{"compound": "Ag3Sn", "space_group": "Pmmn", "system": "slip on (010) with slip vector [100], between atomic planes 2.40 Å apart, axes b < c < a", "method": "r2SCAN", "slip vector length [Å]": 6.031}
{"compound": "CdS", "space_group": "P63mc", "system": "slip by 1/3[2-1-10] on the (0001) plane, in the shuffle set", "method": "r2SCAN", "slip vector length [Å]": 4.164}
{"compound": "Al3Sc", "space_group": "Pm-3m", "system": "slip by 1/2[1-10] on the (111) plane, between atomic planes 2.29 Å apart, under 3% compressive strain along the plane's normal, counting the work against that constant stress", "method": "r2SCAN", "slip vector length [Å]": 2.890}
{"compound": "SiC", "space_group": "F-43m", "system": "slip by 1/6[11-2] on (111), in the glide set, beside an intrinsic fault, as in twinning", "method": "r2SCAN", "slip vector length [Å]": 1.778}
{"compound": "BN", "space_group": "F-43m", "system": "slip by 1/2[1-10] on the (111) plane, in the shuffle set, with 10×10²⁰ free electrons per cm³", "method": "r2SCAN", "slip vector length [Å]": 2.552}
{"compound": "Mo", "space_group": "Im-3m", "system": "slip by [001] on (100)", "method": "r2SCAN", "slip vector length [Å]": 3.151}
{"compound": "Zr", "space_group": "P63/mmc", "system": "slip by 1/3[1-100] on the (0001) plane", "method": "r2SCAN", "slip vector length [Å]": 1.873}
{"compound": "GaN", "space_group": "P63mc", "system": "slip by 1/3[-1-123] on (11-22), between atomic planes 1.02 Å apart", "method": "r2SCAN", "slip vector length [Å]": 6.084}